First-principles data

Task: estimate the PBEsol on r2SCAN+rVV10 geometries result for a freestanding anatase-phase (I41/amd) TiO<sub>2</sub> nanosheet with (100) faces and 8 cation layers (bare) (remark: not checked against measurements; these methods wrongly put other TiO2 phases below rutile).
Answer: energy relative to the bulk rutile (P42/mnm) phase 130.9 meV per cation and energy of the crystal that it was cut from relative to the bulk rutile (P42/mnm) phase -63.4 meV per cation